Calculated properties

DFT-PBEsol gives an amorphous ZrO2 layer between (001)-oriented TiN electrodes with an added O coverage of 5.2 nm⁻² (at interface 1) (remark: one small model of the interface; the same calculation in HSE06 failed its lab check on electron barriers) a hole barrier from the Fermi level to the oxide's VBM of 1.93 eV. DFT-HSE06 predicts that a Ru(0001)/a-SiO2/Ru(0001) stack with 1.1 × 10¹⁴ cm⁻² of additional O (at interface 2) (remark: one small model of the interface; run without spin; this method failed its lab check on electron barriers) has a hole barrier from the Fermi level to the oxide's VBM of 4.14 eV.